First-principles data

| Crystal | Space group | System | Theory | Remark | Result |
|---|---|---|---|---|---|
| α-cristobalite SiO2(101) with 4.9 single silanols per nm² | - | gain peak (mostly the antisymmetric C-H stretch of CH3 bonded to N) in the infrared difference spectrum (after less before, reacting groups only, field normal to the surface, 20 cm-1 line width) of the step O-SiMe3* + Sn(NMe2)4 → O-Sn(NMe2)3* + SiMe3(NMe2) (earlier: SiMe3(NMe2) binds at O-H and loses NMe2 as HNMe2), 1.6 nm² cell | r²SCAN+rVV10 | such values missed their lab check in r2SCAN+rVV10; the product may have lower forms | harmonic wavenumber 3026 cm-1 |
| Al2O3 (amorphous, surface OH: 7.2 nm⁻²) | - | band of the bend of OH bonded to Al (mixed with the antisymmetric Al-O stretch of OH bonded to three Al; the lower in wavenumber of 2 such; one mode per cell) at the reacting site before the step O-H* + HfCl4 → O-HfCl3* + HCl, 1.1 nm² per periodic cell | r²SCAN+rVV10 | such values missed their lab check in r2SCAN+rVV10; one small patch, and a learned potential made the glass; other bonds also changed, which the equation doesn't show; less sure, as it couples to atoms that were held | harmonic wavenumber 661 cm-1 |
| InGaZnO4 (amorphous, surface OH: 6.9 nm⁻²) | - | band of the torsion of OH bonded to Ga (mixed with the rock of CH3 bonded to Sn; one mode per cell) at the reacting site after the step O-SnMe3* + H2O → O-SnMe2(OH)* + CH4 (earlier: SnMe4 binds at O-H and loses Me as CH4), 1.2 nm² per periodic cell | r²SCAN+rVV10 | such values missed their lab check in r2SCAN+rVV10; one small patch, and a learned potential made the glass; the product may have lower forms | harmonic wavenumber 729 cm-1; harmonic wavenumber with D in place of H 511 cm-1 |
| bare TiN(100) | - | band of the C-H stretch of CH3 bonded to Si (2 modes per cell) at the reacting site after the step SiMe3Cl → SiMe3* + Cl*, 1.2 nm² cell | rev-vdW-DF2 | such values missed their lab check in r2SCAN+rVV10; the product may have lower forms | harmonic wavenumber (intensity-weighted mean) 2956 cm-1 |
| (0001)-oriented β-Si3N4 with 6.0 NH2 and 6.0 NH surface species per nm² | - | band of the less bonded N-H stretch of hydrogen-bonded NH2 bonded to Hf and Si (one mode per cell) at the reacting site after the step N-H* + HfCl4 → N-HfCl3* + HCl, 1.5 nm² per periodic cell | r²SCAN+rVV10 | such values missed their lab check in r2SCAN+rVV10; the product may have lower forms | harmonic wavenumber 3473 cm-1; harmonic wavenumber with D in place of H 2543 cm-1 |
| Ru(0001) surface with a (2×2) overlayer of O in hcp hollows at 0.25 ML coverage | - | band of the in-plane vibration of H bonded to three Ru (the higher in wavenumber of 2 such; one mode per cell) at the reacting site after the step RuCp2 → C10H9Ru* + H* (RuCp2 dissociates at a C-H bond of a ring), 1.0 nm² per periodic cell | rev-vdW-DF2 | such values missed their lab check in r2SCAN+rVV10; the product may have lower forms | harmonic wavenumber 886 cm-1 |
| polar orthorhombic hafnium dioxide | Pca21 | complex formed by a substitutional Sc impurity at the Hf site and the H interstitial (Sc_Hf–H_i), charge -2, C1 symmetry, local vibrational mode: the highest of 3 | HSE06 at r²SCAN's lattice | - | harmonic wavenumber 1558 cm-1 |
| otherwise hydrogen-saturated 2×1 silicon (001) surface | - | gain peak (mostly the Si-H stretch of SiH bonded to three Si) in the infrared difference spectrum (after less before, reacting groups only, field normal to the surface, 20 cm-1 line width) of the step H2O(g) → OH* + H* (at the two atoms of one dimer (bare Si and bare Ge)), 2.4 nm² per periodic cell | r²SCAN+rVV10 | the product may have lower forms | harmonic wavenumber 2136 cm-1 |
| pristine GaN(10-10) | - | gain peak (mostly the antisymmetric deformation of CH3 bonded to N) in the infrared difference spectrum (after less before, reacting groups only, field normal to the surface, 20 cm-1 line width) of the step SiMe3(NMe2) → SiMe3* + NMe2*, 1.0 nm² per periodic cell | r²SCAN+rVV10 | the product may have lower forms | harmonic wavenumber 1431 cm-1 |
| C | Fd-3m | Si on C's site next to interstitial C, charge +1, C1 but nearly Cs symmetry, local vibrational mode: the 3rd highest of 3, mostly of atoms other than the defect's C | HSE06 at r²SCAN's lattice | - | harmonic wavenumber 1473 cm-1 |
| 4H-carborundum | - | complex formed by a substitutional Mg impurity at the Si site and a substitutional vanadium impurity at the Si site, 4H polytype, charge -1, Cs symmetry, local vibrational mode: the 3rd highest of 5, mostly of atoms other than the defect's Mg, in a phonon gap | r²SCAN | its lab check passed, but had no case like this; the structure may be metastable in r2SCAN | harmonic wavenumber 709 cm-1; harmonic wavenumber (²⁶Mg in place of ²⁴Mg at the defect's Mg) 708 cm-1 |